{"formula": "BaGeN2", "sg": "No. 64", "xc": "r²SCAN shifted to the HSE06 gap", "lowest photon energy with direct absorption coefficient α_dir ≥ 1 μm⁻¹ [eV]": 3.84, "computed excess of the optical onset over the energy gap [eV]": 0.43, "lowest photon energy with direct absorption coefficient α_dir ≥ 10 μm⁻¹ [eV]": 4.32, "α_dir(589 nm) [per μm]": 0.00, "ideal solar cell efficiency for a 0.5 μm thick absorber with direct absorption only [%]": 0.2}
{"formula": "Sb2CNH3F14", "sg": "No. 11", "xc": "r²SCAN+rVV10 shifted to the HSE06 gap", "lowest photon energy with direct absorption coefficient α_dir ≥ 1 μm⁻¹ [eV]": 7.64, "computed excess of the optical onset over the energy gap [eV]": 0.42, "lowest photon energy with direct absorption coefficient α_dir ≥ 10 μm⁻¹ [eV]": 7.94, "α_dir(589 nm) [per μm]": 0.00, "ideal solar cell efficiency for a 0.5 μm thick absorber with direct absorption only [%]": 0.0}
{"formula": "SrGeO3", "sg": "P21/c", "xc": "r²SCAN shifted to the HSE06 gap", "lowest photon energy with direct absorption coefficient α_dir ≥ 1 μm⁻¹ [eV]": 5.27, "computed excess of the optical onset over the energy gap [eV]": 0.08, "lowest photon energy with direct absorption coefficient α_dir ≥ 10 μm⁻¹ [eV]": 6.11, "α_dir(589 nm) [per μm]": 0.00, "ideal solar cell efficiency for a 0.5 μm thick absorber with direct absorption only [%]": 0.0}
{"formula": "C18H30Br2N6O8", "sg": "No. 2", "xc": "r²SCAN+rVV10 shifted to the HSE06 gap", "lowest photon energy with direct absorption coefficient α_dir ≥ 1 μm⁻¹ [eV]": 2.95, "computed excess of the optical onset over the energy gap [eV]": 0.00, "lowest photon energy with direct absorption coefficient α_dir ≥ 10 μm⁻¹ [eV]": 3.02, "α_dir(589 nm) [per μm]": 0.00, "ideal solar cell efficiency for a 0.5 μm thick absorber with direct absorption only [%]": 5.0}
{"formula": "PtO2N2", "sg": "No. 166", "xc": "r²SCAN+rVV10 shifted to the HSE06 gap", "lowest photon energy with direct absorption coefficient α_dir ≥ 1 μm⁻¹ [eV]": 3.97, "computed excess of the optical onset over the energy gap [eV]": 0.62, "lowest photon energy with direct absorption coefficient α_dir ≥ 10 μm⁻¹ [eV]": 4.01, "α_dir(589 nm) [per μm]": 0.00, "ideal solar cell efficiency for a 0.5 μm thick absorber with direct absorption only [%]": 0.0}
{"formula": "NiAuF5", "sg": "No. 15", "xc": "r²SCAN+U shifted to the HSE06 gap", "lowest photon energy with direct absorption coefficient α_dir ≥ 1 μm⁻¹ [eV]": 3.28, "computed excess of the optical onset over the energy gap [eV]": 0.05, "lowest photon energy with direct absorption coefficient α_dir ≥ 10 μm⁻¹ [eV]": 4.03, "α_dir(589 nm) [per μm]": 0.00, "ideal solar cell efficiency for a 0.5 μm thick absorber with direct absorption only [%]": 2.3}
{"formula": "melilite-type Sr2MnSi2O7", "xc": "r²SCAN+U shifted to the HSE06 gap", "lowest photon energy with direct absorption coefficient α_dir ≥ 1 μm⁻¹ [eV]": 6.20, "computed excess of the optical onset over the energy gap [eV]": 1.85, "lowest photon energy with direct absorption coefficient α_dir ≥ 10 μm⁻¹ [eV]": 6.93, "α_dir(589 nm) [per μm]": 0.00, "ideal solar cell efficiency for a 0.5 μm thick absorber with direct absorption only [%]": 0.0}
{"formula": "vuagnatite (CaAlSiO4(OH))", "xc": "r²SCAN shifted to the HSE06 gap", "lowest photon energy with direct absorption coefficient α_dir ≥ 1 μm⁻¹ [eV]": 7.77, "computed excess of the optical onset over the energy gap [eV]": 0.41, "lowest photon energy with direct absorption coefficient α_dir ≥ 10 μm⁻¹ [eV]": 8.65, "α_dir(589 nm) [per μm]": 0.00, "ideal solar cell efficiency for a 0.5 μm thick absorber with direct absorption only [%]": 0.0}
{"formula": "Li2PbSnBr6", "sg": "R3", "xc": "r²SCAN+rVV10 shifted to the HSE06 gap", "lowest photon energy with direct absorption coefficient α_dir ≥ 1 μm⁻¹ [eV]": 3.96, "computed excess of the optical onset over the energy gap [eV]": 0.10, "lowest photon energy with direct absorption coefficient α_dir ≥ 10 μm⁻¹ [eV]": 3.98, "α_dir(589 nm) [per μm]": 0.00, "ideal solar cell efficiency for a 0.5 μm thick absorber with direct absorption only [%]": 0.0}
{"formula": "BaLa2O4", "sg": "No. 63", "xc": "r²SCAN shifted to the HSE06 gap", "lowest photon energy with direct absorption coefficient α_dir ≥ 1 μm⁻¹ [eV]": 4.51, "computed excess of the optical onset over the energy gap [eV]": 0.51, "lowest photon energy with direct absorption coefficient α_dir ≥ 10 μm⁻¹ [eV]": 5.83, "α_dir(589 nm) [per μm]": 0.00, "ideal solar cell efficiency for a 0.5 μm thick absorber with direct absorption only [%]": 0.0}
{"formula": "(NH4)4Rh(NO3)Cl6", "sg": "No. 155", "xc": "r²SCAN+rVV10 shifted to the HSE06 gap", "lowest photon energy with direct absorption coefficient α_dir ≥ 1 μm⁻¹ [eV]": 3.68, "computed excess of the optical onset over the energy gap [eV]": 0.22, "lowest photon energy with direct absorption coefficient α_dir ≥ 10 μm⁻¹ [eV]": 4.80, "α_dir(589 nm) [per μm]": 0.00, "ideal solar cell efficiency for a 0.5 μm thick absorber with direct absorption only [%]": 0.8}
{"formula": "C6H4O2NCl", "sg": "No. 2", "xc": "r²SCAN+rVV10 shifted to the HSE06 gap", "lowest photon energy with direct absorption coefficient α_dir ≥ 1 μm⁻¹ [eV]": 4.52, "computed excess of the optical onset over the energy gap [eV]": 0.07, "lowest photon energy with direct absorption coefficient α_dir ≥ 10 μm⁻¹ [eV]": 4.55, "α_dir(589 nm) [per μm]": 0.00, "ideal solar cell efficiency for a 0.5 μm thick absorber with direct absorption only [%]": 0.0}
{"formula": "KNaBeBr4", "sg": "No. 11", "xc": "r²SCAN+rVV10 shifted to the HSE06 gap", "lowest photon energy with direct absorption coefficient α_dir ≥ 1 μm⁻¹ [eV]": 5.77, "computed excess of the optical onset over the energy gap [eV]": 0.15, "lowest photon energy with direct absorption coefficient α_dir ≥ 10 μm⁻¹ [eV]": 6.75, "α_dir(589 nm) [per μm]": 0.00, "ideal solar cell efficiency for a 0.5 μm thick absorber with direct absorption only [%]": 0.0}
{"formula": "Mg2(BO3)F", "sg": "No. 167", "xc": "r²SCAN shifted to the HSE06 gap", "lowest photon energy with direct absorption coefficient α_dir ≥ 1 μm⁻¹ [eV]": 6.75, "computed excess of the optical onset over the energy gap [eV]": 0.54, "lowest photon energy with direct absorption coefficient α_dir ≥ 10 μm⁻¹ [eV]": 9.05, "α_dir(589 nm) [per μm]": 0.00, "ideal solar cell efficiency for a 0.5 μm thick absorber with direct absorption only [%]": 0.0}
{"formula": "TlSmW2O8", "sg": "No. 15", "xc": "r²SCAN shifted to the HSE06 gap", "remark": "4f levels left out", "lowest photon energy with direct absorption coefficient α_dir ≥ 1 μm⁻¹ [eV]": 4.61, "computed excess of the optical onset over the energy gap [eV]": 0.19, "lowest photon energy with direct absorption coefficient α_dir ≥ 10 μm⁻¹ [eV]": 4.82, "α_dir(589 nm) [per μm]": 0.00, "ideal solar cell efficiency for a 0.5 μm thick absorber with direct absorption only [%]": 0.0}
{"formula": "NaLiAl4Si2O10(OH)2", "sg": "No. 5", "xc": "r²SCAN shifted to the HSE06 gap", "lowest photon energy with direct absorption coefficient α_dir ≥ 1 μm⁻¹ [eV]": 7.55, "computed excess of the optical onset over the energy gap [eV]": 0.31, "lowest photon energy with direct absorption coefficient α_dir ≥ 10 μm⁻¹ [eV]": 8.44, "α_dir(589 nm) [per μm]": 0.00, "ideal solar cell efficiency for a 0.5 μm thick absorber with direct absorption only [%]": 0.0}
{"formula": "HgZn3(CO3)4", "sg": "No. 155", "xc": "r²SCAN shifted to the HSE06 gap", "lowest photon energy with direct absorption coefficient α_dir ≥ 1 μm⁻¹ [eV]": 4.64, "computed excess of the optical onset over the energy gap [eV]": 0.66, "lowest photon energy with direct absorption coefficient α_dir ≥ 10 μm⁻¹ [eV]": 4.96, "α_dir(589 nm) [per μm]": 0.00, "ideal solar cell efficiency for a 0.5 μm thick absorber with direct absorption only [%]": 0.0}
{"formula": "KLiMn(CO3)(PO4)", "sg": "P21", "xc": "r²SCAN+U shifted to the HSE06 gap", "lowest photon energy with direct absorption coefficient α_dir ≥ 1 μm⁻¹ [eV]": 3.71, "computed excess of the optical onset over the energy gap [eV]": 0.13, "lowest photon energy with direct absorption coefficient α_dir ≥ 10 μm⁻¹ [eV]": 3.91, "α_dir(589 nm) [per μm]": 0.00, "ideal solar cell efficiency for a 0.5 μm thick absorber with direct absorption only [%]": 0.5}
{"formula": "Sr2SiO4", "sg": "No. 11", "xc": "r²SCAN shifted to the HSE06 gap", "lowest photon energy with direct absorption coefficient α_dir ≥ 1 μm⁻¹ [eV]": 6.45, "computed excess of the optical onset over the energy gap [eV]": 0.24, "lowest photon energy with direct absorption coefficient α_dir ≥ 10 μm⁻¹ [eV]": 7.51, "α_dir(589 nm) [per μm]": 0.00, "ideal solar cell efficiency for a 0.5 μm thick absorber with direct absorption only [%]": 0.0}
{"formula": "Na2LiRuF6", "sg": "No. 14", "xc": "r²SCAN shifted to the HSE06 gap", "lowest photon energy with direct absorption coefficient α_dir ≥ 1 μm⁻¹ [eV]": 2.79, "computed excess of the optical onset over the energy gap [eV]": 0.06, "lowest photon energy with direct absorption coefficient α_dir ≥ 10 μm⁻¹ [eV]": 6.92, "α_dir(589 nm) [per μm]": 0.00, "ideal solar cell efficiency for a 0.5 μm thick absorber with direct absorption only [%]": 1.6}
{"formula": "BaAgRhCl6", "sg": "No. 149", "xc": "r²SCAN+rVV10 shifted to the HSE06 gap", "lowest photon energy with direct absorption coefficient α_dir ≥ 1 μm⁻¹ [eV]": 3.02, "computed excess of the optical onset over the energy gap [eV]": 0.16, "lowest photon energy with direct absorption coefficient α_dir ≥ 10 μm⁻¹ [eV]": 3.15, "α_dir(589 nm) [per μm]": 0.00, "ideal solar cell efficiency for a 0.5 μm thick absorber with direct absorption only [%]": 4.0}
{"formula": "CaIn2TiO6", "sg": "No. 146", "xc": "r²SCAN shifted to the HSE06 gap", "lowest photon energy with direct absorption coefficient α_dir ≥ 1 μm⁻¹ [eV]": 4.43, "computed excess of the optical onset over the energy gap [eV]": 0.12, "lowest photon energy with direct absorption coefficient α_dir ≥ 10 μm⁻¹ [eV]": 4.76, "α_dir(589 nm) [per μm]": 0.00, "ideal solar cell efficiency for a 0.5 μm thick absorber with direct absorption only [%]": 0.0}
{"formula": "SrCu2(BO3)2", "sg": "No. 121", "xc": "r²SCAN shifted to the HSE06 gap", "lowest photon energy with direct absorption coefficient α_dir ≥ 1 μm⁻¹ [eV]": 3.98, "computed excess of the optical onset over the energy gap [eV]": 0.13, "lowest photon energy with direct absorption coefficient α_dir ≥ 10 μm⁻¹ [eV]": 3.99, "α_dir(589 nm) [per μm]": 0.00, "ideal solar cell efficiency for a 0.5 μm thick absorber with direct absorption only [%]": 0.0}
{"formula": "NaCe3GeS7", "sg": "P63", "xc": "r²SCAN shifted to the HSE06 gap", "lowest photon energy with direct absorption coefficient α_dir ≥ 1 μm⁻¹ [eV]": 3.15, "computed excess of the optical onset over the energy gap [eV]": 0.26, "lowest photon energy with direct absorption coefficient α_dir ≥ 10 μm⁻¹ [eV]": 4.66, "α_dir(589 nm) [per μm]": 0.00, "ideal solar cell efficiency for a 0.5 μm thick absorber with direct absorption only [%]": 2.2}
{"formula": "C10H17Cl3CuN4O", "sg": "No. 2", "xc": "r²SCAN+rVV10 shifted to the HSE06 gap", "lowest photon energy with direct absorption coefficient α_dir ≥ 1 μm⁻¹ [eV]": 3.21, "computed excess of the optical onset over the energy gap [eV]": 0.03, "lowest photon energy with direct absorption coefficient α_dir ≥ 10 μm⁻¹ [eV]": 3.21, "α_dir(589 nm) [per μm]": 0.00, "ideal solar cell efficiency for a 0.5 μm thick absorber with direct absorption only [%]": 1.4}
{"formula": "K2LiTbCl6", "sg": "No. 14", "xc": "r²SCAN+rVV10 shifted to the HSE06 gap", "remark": "4f levels left out", "lowest photon energy with direct absorption coefficient α_dir ≥ 1 μm⁻¹ [eV]": 6.80, "computed excess of the optical onset over the energy gap [eV]": 0.03, "lowest photon energy with direct absorption coefficient α_dir ≥ 10 μm⁻¹ [eV]": 6.87, "α_dir(589 nm) [per μm]": 0.00, "ideal solar cell efficiency for a 0.5 μm thick absorber with direct absorption only [%]": 0.0}
{"formula": "NaCuZr2F11", "sg": "No. 2", "xc": "r²SCAN shifted to the HSE06 gap", "lowest photon energy with direct absorption coefficient α_dir ≥ 1 μm⁻¹ [eV]": 5.10, "computed excess of the optical onset over the energy gap [eV]": 0.01, "lowest photon energy with direct absorption coefficient α_dir ≥ 10 μm⁻¹ [eV]": 8.67, "α_dir(589 nm) [per μm]": 0.00, "ideal solar cell efficiency for a 0.5 μm thick absorber with direct absorption only [%]": 0.0}
{"formula": "ZnPd(NH3)4(C2O4)2·4H2O", "sg": "I222", "xc": "r²SCAN+rVV10 shifted to the HSE06 gap", "lowest photon energy with direct absorption coefficient α_dir ≥ 1 μm⁻¹ [eV]": 5.50, "computed excess of the optical onset over the energy gap [eV]": 0.42, "lowest photon energy with direct absorption coefficient α_dir ≥ 10 μm⁻¹ [eV]": 6.83, "α_dir(589 nm) [per μm]": 0.00, "ideal solar cell efficiency for a 0.5 μm thick absorber with direct absorption only [%]": 0.0}
{"formula": "Ca3(BO3)As", "sg": "No. 194", "xc": "r²SCAN shifted to the HSE06 gap", "lowest photon energy with direct absorption coefficient α_dir ≥ 1 μm⁻¹ [eV]": 3.08, "computed excess of the optical onset over the energy gap [eV]": 0.02, "lowest photon energy with direct absorption coefficient α_dir ≥ 10 μm⁻¹ [eV]": 3.34, "α_dir(589 nm) [per μm]": 0.00, "ideal solar cell efficiency for a 0.5 μm thick absorber with direct absorption only [%]": 3.7}
{"formula": "Li2ZnHfO4", "sg": "No. 119", "xc": "r²SCAN shifted to the HSE06 gap", "lowest photon energy with direct absorption coefficient α_dir ≥ 1 μm⁻¹ [eV]": 5.88, "computed excess of the optical onset over the energy gap [eV]": 1.40, "lowest photon energy with direct absorption coefficient α_dir ≥ 10 μm⁻¹ [eV]": 6.38, "α_dir(589 nm) [per μm]": 0.00, "ideal solar cell efficiency for a 0.5 μm thick absorber with direct absorption only [%]": 0.0}
{"formula": "BiMgInCl6", "sg": "No. 163", "xc": "r²SCAN+rVV10 shifted to the HSE06 gap", "lowest photon energy with direct absorption coefficient α_dir ≥ 1 μm⁻¹ [eV]": 3.72, "computed excess of the optical onset over the energy gap [eV]": 0.13, "lowest photon energy with direct absorption coefficient α_dir ≥ 10 μm⁻¹ [eV]": 3.94, "α_dir(589 nm) [per μm]": 0.00, "ideal solar cell efficiency for a 0.5 μm thick absorber with direct absorption only [%]": 0.5}
{"formula": "Na2MgTe2", "sg": "No. 72", "xc": "r²SCAN+rVV10 shifted to the HSE06 gap", "lowest photon energy with direct absorption coefficient α_dir ≥ 1 μm⁻¹ [eV]": 3.09, "computed excess of the optical onset over the energy gap [eV]": 0.13, "lowest photon energy with direct absorption coefficient α_dir ≥ 10 μm⁻¹ [eV]": 3.84, "α_dir(589 nm) [per μm]": 0.00, "ideal solar cell efficiency for a 0.5 μm thick absorber with direct absorption only [%]": 3.9}